Relaxed structures from a DFT study of EtSH adsorbed on β-Si3N4(0001) with 6.0 Si-H and 6.0 NH per nm²

They can include metastable forms and reference structures, such as a clean host or a free molecule. Learned potentials proposed many of the starting structures, and made any amorphous part.

A slab (C2H42N60SSi45), relaxed in r2SCAN+rVV10 with the first 60 atoms held:
150
Lattice="13.1581 0 0 -6.5791 11.3953 0 0 0 29" pbc="T T F"
H 10.907 0.976 5
H 6.859 1.361 5
H 1.971 1.461 5
H 4.328 4.775 5
H 0.28 5.159 5
H 8.55 5.26 5
H -2.251 8.573 5
H 6.859 8.957 5
H 1.971 9.058 5
H 4.546 1.866 5.36
H -0.657 2.727 5.36
H 9.268 3.005 5.359
H -2.033 5.664 5.36
H 5.922 6.525 5.36
H 2.689 6.803 5.359
H 4.546 9.463 5.36
H -0.657 10.323 5.36
H -3.89 10.602 5.359
N 8.772 0 6.197
Si 10.487 0.212 6.197
Si 7.731 1.379 6.197
Si 1.52 2.207 6.197
N -0.203 2.392 6.197
N 4.609 2.426 6.197
N 8.752 2.779 6.197
N 2.193 3.798 6.197
Si 3.908 4.011 6.197
Si 1.152 5.177 6.197
Si 8.099 6.006 6.197
N -1.97 6.225 6.197
N 6.376 6.191 6.197
N 2.173 6.577 6.197
N -4.386 7.597 6.197
Si -2.672 7.809 6.197
Si 7.731 8.975 6.197
Si 1.52 9.804 6.197
N -0.203 9.989 6.197
N 4.609 10.023 6.197
N -4.406 10.375 6.197
N 4.386 0 7.649
N 10.985 1.02 7.649
N 1.97 1.372 7.649
N 6.782 1.406 7.649
Si 5.059 1.591 7.649
Si -1.152 2.42 7.649
Si 9.251 3.586 7.649
N -2.193 3.799 7.649
N 4.406 4.818 7.649
N 0.203 5.205 7.649
N 8.549 5.171 7.649
Si -1.52 5.389 7.649
Si 5.427 6.218 7.649
Si 2.672 7.384 7.649
N 4.386 7.597 7.649
N -2.173 8.617 7.649
N 1.97 8.969 7.649
N 6.782 9.003 7.649
Si 5.059 9.188 7.649
Si -1.152 10.017 7.649
Si -3.908 11.183 7.649
N 8.772 0 9.114
Si 10.489 0.201 9.095
Si 7.74 1.386 9.094
Si 1.509 2.212 9.094
N -0.22 2.392 9.104
N 4.617 2.413 9.104
N 8.761 2.791 9.104
N 2.193 3.799 9.112
Si 3.91 4 9.095
Si 1.161 5.185 9.095
Si 8.086 6.009 9.095
N -1.964 6.21 9.104
N 6.36 6.191 9.102
N 2.181 6.59 9.103
N -4.386 7.596 9.112
Si -2.67 7.797 9.094
Si 7.74 8.983 9.093
Si 1.509 9.808 9.094
N -0.219 9.991 9.103
N 4.617 10.011 9.101
N -4.397 10.388 9.103
N 10.966 1.016 10.537
N 1.98 1.391 10.534
N 6.793 1.386 10.535
N 4.388 4.819 10.534
N 0.214 5.186 10.535
N 8.553 5.186 10.537
N -2.195 8.618 10.533
N 1.979 8.986 10.533
N 6.793 8.988 10.532
Si 5.077 1.592 10.569
Si -1.162 2.403 10.57
Si 9.241 3.602 10.57
Si -1.501 5.388 10.569
Si 5.417 6.207 10.568
Si 2.665 7.399 10.569
Si 5.078 9.187 10.565
Si -1.164 10.003 10.565
Si -3.916 11.2 10.567
N 4.385 0.002 10.681
N -2.194 3.798 10.685
N 4.386 7.599 10.672
Si 10.478 0.242 12.008
Si 7.702 1.345 12.009
Si 1.562 2.2 12.007
N -0.145 2.362 11.955
N 4.605 2.492 11.953
N 8.7 2.738 11.954
Si 3.898 4.055 12.01
Si 1.126 5.152 12.009
Si 8.133 5.999 12.009
N 6.428 6.18 11.956
N -1.974 6.29 11.952
N 2.125 6.542 11.954
Si -2.683 7.85 12.006
Si 7.702 8.947 12.005
Si 1.554 9.79 12.003
N -0.149 9.965 11.95
N 4.604 10.077 11.955
N -4.458 10.341 11.952
N 2.194 3.8 12.159
N -4.385 7.598 12.159
N 2.194 11.39 12.169
H 4.55 1.935 12.795
H -0.596 2.709 12.792
H 9.214 2.968 12.794
H -2.025 5.734 12.796
H 5.982 6.593 12.768
H 2.642 6.771 12.795
H 4.517 9.478 12.772
H -0.606 10.286 12.793
H -3.943 10.568 12.792
H 10.945 1.032 13.172
H 2.008 1.398 13.17
H 6.786 1.36 13.172
H 4.37 4.84 13.174
H 0.207 5.163 13.17
H 8.581 5.197 13.171
H -2.211 8.636 13.169
H 1.984 8.983 13.167
H 6.789 8.958 13.166
H 5.662 10.492 14.574
S 4.077 7.929 14.817
H 3.197 10.099 14.92
C 3.94 9.6 15.547
H 5.124 7.516 15.552
C 5.247 10.37 15.574
H 5.082 11.362 15.999
H 5.989 9.858 16.189
H 3.511 9.502 16.545

A slab (C2H42N60SSi45), relaxed in r2SCAN+rVV10 with the first 60 atoms held:
150
Lattice="13.1581 0 0 -6.5791 11.3953 0 0 0 29" pbc="T T F"
H 10.907 0.976 5
H 6.859 1.361 5
H 1.971 1.461 5
H 4.328 4.775 5
H 0.28 5.159 5
H 8.55 5.26 5
H -2.251 8.573 5
H 6.859 8.957 5
H 1.971 9.058 5
H 4.546 1.866 5.36
H -0.657 2.727 5.36
H 9.268 3.005 5.359
H -2.033 5.664 5.36
H 5.922 6.525 5.36
H 2.689 6.803 5.359
H 4.546 9.463 5.36
H -0.657 10.323 5.36
H -3.89 10.602 5.359
N 8.772 0 6.197
Si 10.487 0.212 6.197
Si 7.731 1.379 6.197
Si 1.52 2.207 6.197
N -0.203 2.392 6.197
N 4.609 2.426 6.197
N 8.752 2.779 6.197
N 2.193 3.798 6.197
Si 3.908 4.011 6.197
Si 1.152 5.177 6.197
Si 8.099 6.006 6.197
N -1.97 6.225 6.197
N 6.376 6.191 6.197
N 2.173 6.577 6.197
N -4.386 7.597 6.197
Si -2.672 7.809 6.197
Si 7.731 8.975 6.197
Si 1.52 9.804 6.197
N -0.203 9.989 6.197
N 4.609 10.023 6.197
N -4.406 10.375 6.197
N 4.386 0 7.649
N 10.985 1.02 7.649
N 1.97 1.372 7.649
N 6.782 1.406 7.649
Si 5.059 1.591 7.649
Si -1.152 2.42 7.649
Si 9.251 3.586 7.649
N -2.193 3.799 7.649
N 4.406 4.818 7.649
N 0.203 5.205 7.649
N 8.549 5.171 7.649
Si -1.52 5.389 7.649
Si 5.427 6.218 7.649
Si 2.672 7.384 7.649
N 4.386 7.597 7.649
N -2.173 8.617 7.649
N 1.97 8.969 7.649
N 6.782 9.003 7.649
Si 5.059 9.188 7.649
Si -1.152 10.017 7.649
Si -3.908 11.183 7.649
N 8.771 0.001 9.112
Si 10.488 0.201 9.094
Si 7.738 1.386 9.094
Si 1.509 2.211 9.095
N -0.219 2.394 9.103
N 4.617 2.413 9.102
N 8.759 2.792 9.103
N 2.194 3.798 9.113
Si 3.911 3.998 9.094
Si 1.161 5.184 9.094
Si 8.087 6.011 9.094
N -1.963 6.212 9.103
N 6.36 6.19 9.104
N 2.182 6.589 9.104
N -4.387 7.597 9.111
Si -2.671 7.799 9.094
Si 7.739 8.984 9.095
Si 1.51 9.808 9.094
N -0.218 9.99 9.105
N 4.616 10.009 9.104
N -4.399 10.389 9.103
N 10.962 1.022 10.533
N 1.977 1.39 10.534
N 6.791 1.39 10.535
N 4.39 4.812 10.536
N 0.213 5.186 10.534
N 8.559 5.19 10.534
N -2.198 8.619 10.533
N 1.987 8.989 10.533
N 6.794 8.986 10.537
Si 5.073 1.589 10.569
Si -1.165 2.407 10.565
Si 9.242 3.604 10.566
Si -1.502 5.39 10.567
Si 5.419 6.2 10.57
Si 2.665 7.4 10.568
Si 5.079 9.186 10.569
Si -1.165 10.003 10.566
Si -3.918 11.198 10.57
N 4.384 0 10.673
N -2.195 3.801 10.679
N 4.388 7.595 10.684
N -0.146 9.956 11.949
Si 10.475 0.253 12.005
Si 7.704 1.35 12.003
Si 1.551 2.195 12.007
N -0.153 2.37 11.95
N 4.592 2.475 11.959
N 8.702 2.743 11.95
Si 3.897 4.042 12.007
Si 1.123 5.146 12.008
Si 8.141 5.998 12.007
N 6.435 6.16 11.955
N -1.976 6.29 11.951
N 2.12 6.54 11.952
Si -2.684 7.851 12.007
Si 7.706 8.954 12.011
Si 1.559 9.792 12.007
N 4.604 10.088 11.953
N -4.453 10.343 11.958
N 8.771 -0.001 12.158
N 2.192 3.795 12.166
N -4.387 7.599 12.161
H 4.425 1.874 12.76
H -0.609 2.695 12.792
H 9.212 2.975 12.792
H -2.022 5.736 12.796
H 5.982 6.5 12.793
H 2.639 6.764 12.791
H 4.559 9.535 12.798
H -0.629 10.146 12.817
H -3.937 10.587 12.797
H 10.943 1.038 13.17
H 1.983 1.393 13.172
H 6.798 1.384 13.174
H 4.365 4.842 13.163
H 0.206 5.163 13.171
H 8.589 5.196 13.169
H -2.208 8.633 13.169
H 1.997 8.993 13.174
H 6.787 8.963 13.172
H 5.572 0.404 14.465
H 3.285 2.796 14.758
S -2.216 11.359 14.866
H 5.028 2.906 15.037
C 4.069 2.68 15.508
C 4.062 1.282 16.094
H 3.898 3.421 16.293
H 3.086 1.034 16.513
H 4.796 1.175 16.893

A slab (C2H42N60SSi45), relaxed in r2SCAN+rVV10 with the first 60 atoms held:
150
Lattice="13.1581 0 0 -6.5791 11.3953 0 0 0 29" pbc="T T F"
H 10.907 0.976 5
H 6.859 1.361 5
H 1.971 1.461 5
H 4.328 4.775 5
H 0.28 5.159 5
H 8.55 5.26 5
H -2.251 8.573 5
H 6.859 8.957 5
H 1.971 9.058 5
H 4.546 1.866 5.36
H -0.657 2.727 5.36
H 9.268 3.005 5.359
H -2.033 5.664 5.36
H 5.922 6.525 5.36
H 2.689 6.803 5.359
H 4.546 9.463 5.36
H -0.657 10.323 5.36
H -3.89 10.602 5.359
N 8.772 0 6.197
Si 10.487 0.212 6.197
Si 7.731 1.379 6.197
Si 1.52 2.207 6.197
N -0.203 2.392 6.197
N 4.609 2.426 6.197
N 8.752 2.779 6.197
N 2.193 3.798 6.197
Si 3.908 4.011 6.197
Si 1.152 5.177 6.197
Si 8.099 6.006 6.197
N -1.97 6.225 6.197
N 6.376 6.191 6.197
N 2.173 6.577 6.197
N -4.386 7.597 6.197
Si -2.672 7.809 6.197
Si 7.731 8.975 6.197
Si 1.52 9.804 6.197
N -0.203 9.989 6.197
N 4.609 10.023 6.197
N -4.406 10.375 6.197
N 4.386 0 7.649
N 10.985 1.02 7.649
N 1.97 1.372 7.649
N 6.782 1.406 7.649
Si 5.059 1.591 7.649
Si -1.152 2.42 7.649
Si 9.251 3.586 7.649
N -2.193 3.799 7.649
N 4.406 4.818 7.649
N 0.203 5.205 7.649
N 8.549 5.171 7.649
Si -1.52 5.389 7.649
Si 5.427 6.218 7.649
Si 2.672 7.384 7.649
N 4.386 7.597 7.649
N -2.173 8.617 7.649
N 1.97 8.969 7.649
N 6.782 9.003 7.649
Si 5.059 9.188 7.649
Si -1.152 10.017 7.649
Si -3.908 11.183 7.649
N 8.772 0 9.112
Si 10.488 0.201 9.095
Si 7.74 1.385 9.093
Si 1.509 2.211 9.094
N -0.219 2.392 9.104
N 4.615 2.413 9.103
N 8.761 2.791 9.104
N 2.192 3.798 9.111
Si 3.908 4 9.093
Si 1.16 5.185 9.095
Si 8.088 6.011 9.091
N -1.963 6.212 9.104
N 6.361 6.191 9.104
N 2.181 6.59 9.104
N -4.386 7.598 9.111
Si -2.67 7.799 9.094
Si 7.739 8.983 9.095
Si 1.509 9.807 9.095
N -0.219 9.991 9.104
N 4.616 10.01 9.105
N -4.398 10.389 9.104
N 10.961 1.021 10.535
N 1.982 1.39 10.534
N 6.791 1.389 10.532
N 4.382 4.82 10.531
N 0.212 5.186 10.534
N 8.57 5.191 10.525
N -2.195 8.62 10.533
N 1.982 8.986 10.534
N 6.792 8.982 10.534
Si 5.076 1.593 10.568
Si -1.162 2.403 10.569
Si 9.242 3.602 10.568
Si -1.503 5.389 10.569
Si 5.42 6.201 10.572
Si 2.665 7.398 10.569
Si 5.076 9.185 10.569
Si -1.161 10.004 10.568
Si -3.917 11.198 10.569
N 4.386 0.002 10.685
N -2.193 3.797 10.686
N 4.387 7.595 10.681
Si 10.477 0.25 12.009
Si 7.7 1.345 12.004
Si 1.559 2.196 12.007
N -0.147 2.359 11.954
N 4.607 2.496 11.955
N 8.69 2.748 11.956
Si 3.89 4.056 12.004
Si 1.121 5.148 12.008
Si 8.144 5.999 11.995
N 6.439 6.147 11.951
N -1.974 6.292 11.952
N 2.121 6.539 11.954
Si -2.682 7.853 12.007
Si 7.697 8.946 12.011
Si 1.562 9.792 12.008
N -0.144 9.962 11.952
N 4.605 10.085 11.954
N -4.462 10.339 11.952
N 8.773 0 12.16
N 2.189 3.797 12.158
N -4.385 7.599 12.159
H 4.526 1.93 12.789
H -0.602 2.683 12.798
H 9.224 2.955 12.79
H -2.017 5.739 12.798
H 5.992 6.39 12.83
H 2.644 6.758 12.792
H 4.564 9.53 12.799
H -0.601 10.278 12.797
H -3.963 10.58 12.799
H 8.613 5.197 13.148
H 10.944 1.04 13.171
H 2.009 1.396 13.169
H 6.778 1.355 13.163
H 4.353 4.852 13.161
H 0.203 5.16 13.17
H -2.212 8.638 13.171
H 2.005 8.993 13.172
H 6.786 8.96 13.175
H 6.645 4.045 13.824
C 6.589 4.09 14.913
H 7.554 6.27 15.069
H 7.877 2.397 15.244
H 5.664 3.591 15.212
H 8.713 3.956 15.271
S 6.336 5.824 15.425
C 7.795 3.44 15.562
H 7.726 3.468 16.649
